Calculated properties

Compound  Case  Theory  Remark  Result
chlorotrimethylsilane molecule adsorbed on the clean (110) face of InP  intact molecule, surface coverage 0.68 nm^-2  RPBE-D3//r2SCAN+rVV10  the same calculation in r2SCAN+rVV10 missed its lab check  energy of adsorption, negative when adsorption is favorable -0.50 eV
bare Co(0001)  F atom (bonded to 3 Co of the surface; one of 2 alike) of reacted F2 (split into 2 × F (on Co)), coverage 1.19 per nm²  r2SCAN+rVV10  other products may be lower  minimum F–Co bond distance to the substrate 2.00 angstrom; d_max(F–Co_surf) 2.06 angstrom; Δz above the uppermost heavy atom of the adsorbate-free surface 1.5 angstrom
Ga₂O₃ in the amorphous state  Ga atom (bonded to 4 O; 3.77 Å from the defect) at an O vacancy holding one H (charge +1; as H on metal; the missing O was bonded to 3 Ga; nearest metals Ga at 1.7 Å, Ga at 1.9 Å, Ga at 2.5 Å, Ga at 3.1 Å and Ga at 3.5 Å)  r2SCAN  such values missed their lab check; a learned potential made the glass  ⁷¹Ga NMR quadrupolar coupling parameter C_Q -5.3 MHz; electric-field-gradient (EFG) asymmetry η 0.70
HF-adsorbed GaN(101̄0) (surface density 6.1 HF nm⁻², no preadsorbed species)  simulation cell with a 0.99 nm² cross-section parallel to the surface  r2SCAN+rVV10  -  vacuum level offset between the modified and unmodified surfaces (modified minus unmodified), referenced to the bulk-like region of the slab 1.93 eV